a-InGaZnO₄ cooled at a rate of 3 × 10¹² K/s, Zn atom (bonded to 4 O; 3.40 Å from the defect) at interstitial H (charge -1; as H on metal; nearest metals Zn at 1.7 Å, Ga at 1.8 Å, Ga at 3.0 Å, Zn at 3.3 Å and Ga at 3.3 Å)
functional: r2SCAN meta-GGA
remark: such values missed their lab check; a learned potential made the glass; usually not the lowest form at this charge; includes a lasting rearrangement of the glass
electric quadrupole interaction constant C_Q(⁶⁷Zn): 34.1 MHz
ηQ: 0.19